Within DFT-r2SCAN, the Fe3Sc2Si(0001) surface in P63/mmc, No. 194 (half a plane of Si termination above Sc) is found to have an on-site magnetic moment μ of the outermost Fe atoms of 2.44 μB.

Within DFT-r2SCAN, the V4Cu3AgO12(100) surface in Im-3, No. 204 (half a plane of V termination above 4 O) is found to have an on-site magnetic moment μ of the outermost V atoms of 0.04 μB.

Within DFT-r2SCAN, the (100) surface of Pu3Si2 in P21/c (ending in Si over Pu) is found to have an on-site magnetic moment μ of the outermost Pu atoms of 5.13 μB.

Within r2SCAN+U, the manganese metasilicate clinopyroxene(010) surface (MnO2 termination above Mn) is found to have an on-site magnetic moment μ of the outermost Mn atoms of 3.91 μB.

Within r2SCAN+U, the RuCoSrO6(11-22) surface in P312, No. 149 (half a plane of O termination above O, half a plane of O and SrCoRu) is found to have an on-site magnetic moment μ of the outermost Ru atoms of 0.34 μB.

the Bi2Eu3S4F4(103) surface in I4/mmm, No. 139 (S (out of SF) termination above Bi, F (out of SF) and Eu) was studied in r2SCAN+rVV10, where its on-site magnetic moment μ of the outermost Eu atoms equals 6.60 μB.

Within DFT-r2SCAN, the SnVRh2(112) surface in I4/mmm, No. 139 (SnVRh2 termination above SnVRh2) is found to have an on-site magnetic moment μ of the outermost V atoms of 1.92 μB.

the Sr2NiP2O8(010) surface in P21/c, No. 14 (Sr termination above O) was studied in r2SCAN+U, where its on-site magnetic moment μ of the outermost Ni atoms equals 1.69 μB.

The (10-12) surface of AgIrSbO6 in P-31c (ending in 2 O over 2 O and IrSb) was studied in DFT-r2SCAN, where its on-site magnetic moment μ of the outermost Ir atoms equals 0.24 μB.

Within r2SCAN+U, the VTiO4(10-1) surface in P21/c, No. 14 (2 O termination above TiV) is found to have an on-site magnetic moment μ of the outermost V atoms of 0.68 μB.

The (110) surface of VO2 in Pca21 (ending in O over V) was studied in r2SCAN+U, where its on-site magnetic moment μ of the outermost V atoms equals 0.76 μB.

Within DFT-r2SCAN, the (111) surface of TiIr in Pm-3m (ending in half a plane of Ti over Ir) is found to have an on-site magnetic moment μ of the outermost Ir atoms of 0.00 μB.

the WScO4(010) surface in Cmmm, No. 65 (O termination above ScWO2) was studied in r2SCAN+U, where its on-site magnetic moment μ of the outermost W atoms equals 0.46 μB.

Within DFT-r2SCAN, the (111) surface of Ni2AlO4 in Fd-3m (ending in half a plane of Ni over Al) is found to have an on-site magnetic moment μ of the outermost Ni atoms of 1.53 μB.

Within DFT-r2SCAN, the AlCr3(110) surface in Pm-3n, No. 223 (half a plane of Al termination above 2 Cr) is found to have an on-site magnetic moment μ of the outermost Cr atoms of 3.45 μB.

The (110) surface of NaEu(C2O4)(SO3)·3H2O in P-1 (ending in O (out of OH2) over H, OS, O, 2 H (out of OH2) and H) was studied in r2SCAN+rVV10, where its on-site magnetic moment μ of the outermost Eu atoms equals 6.24 μB.

Within r2SCAN+U, the NiV2O10P2(010) surface in P21/c, No. 14 (half a plane of O termination above V) is found to have an on-site magnetic moment μ of the outermost V atoms of 0.66 μB and an on-site magnetic moment μ of the outermost Ni atoms of 1.66 μB.

the RuMn3Sc2(110) surface in C2/m, No. 12 (half a plane of Mn termination above Sc) was studied in DFT-r2SCAN, where its on-site magnetic moment μ of the outermost Mn atoms equals 4.06 μB.

the LuGdO3(001) surface in Pnma, No. 62 (2 O termination above O) was studied in DFT-r2SCAN, where its on-site magnetic moment μ of the outermost Gd atoms equals 6.82 μB.

The (1-10) surface of Gd2Mo4O15 in P-1 (ending in O over Gd and O) was studied in DFT-r2SCAN, where its on-site magnetic moment μ of the outermost Gd atoms equals 6.80 μB.

the Ru3HfBa4O12(10-11) surface in R-3m, No. 166 (half a plane of Hf termination above Ba) was studied in DFT-r2SCAN, where its on-site magnetic moment μ of the outermost Ru atoms equals 1.08 μB.

Within DFT-r2SCAN, the Fe2YB2(103) surface in I4/mmm, No. 139 (Fe termination above B) is found to have an on-site magnetic moment μ of the outermost Fe atoms of 2.59 μB.

the hexavanadium tridecaoxide(115) surface in Fmmm, No. 69 (5 O termination above V) was studied in DFT-r2SCAN, where its on-site magnetic moment μ of the outermost V atoms equals 0.83 μB.

Within DFT-r2SCAN, the MnCu2AgSe4(110) surface in I-42m, No. 121 (half a plane of Cu termination above Se) is found to have an on-site magnetic moment μ of the outermost Mn atoms of 3.31 μB.

The (110) surface of NiIrO4 in I41md (ending in 2 O over NiIr) was studied in DFT-r2SCAN, where its on-site magnetic moment μ of the outermost Ni atoms equals 1.33 μB.

The (110) surface of CsAgF3 in I4/mcm (ending in half a plane of Cs over F) was studied in DFT-r2SCAN, where its on-site magnetic moment μ of the outermost Ag atoms equals 0.42 μB.

Within r2SCAN+U, the orthorhombic yttrium chromite(001) surface (O termination above 2 O and Y) is found to have an on-site magnetic moment μ of the outermost Cr atoms of 2.27 μB.

Within DFT-r2SCAN, the Sn6Mn6Dy(10-11) surface in P6/mmm, No. 191 (2 Sn termination above 3 Mn) (remark: 4f moments left out) is found to have an on-site magnetic moment μ of the outermost Mn atoms of 4.04 μB.

the BiTiZr(001) surface in I4/mmm, No. 139 (Zr termination above Bi) was studied in DFT-r2SCAN, where its on-site magnetic moment μ of the outermost Ti atoms equals 0.58 μB.

Within DFT-r2SCAN, the Au4Mn(110) surface in I4/m, No. 87 (Au termination above Au and Mn) is found to have an on-site magnetic moment μ of the outermost Mn atoms of 4.29 μB.

the Ga3PdCe(110) surface in Cmcm, No. 63 (Ga termination above 2 Ga) was studied in DFT-r2SCAN, where its on-site magnetic moment μ of the outermost Ce atoms equals 1.02 μB.

Within DFT-r2SCAN, the Co3Rb2S4(110) surface in Ibam, No. 72 (half a plane of Co termination above 2 S and Rb) is found to have an on-site magnetic moment μ of the outermost Co atoms of 2.26 μB.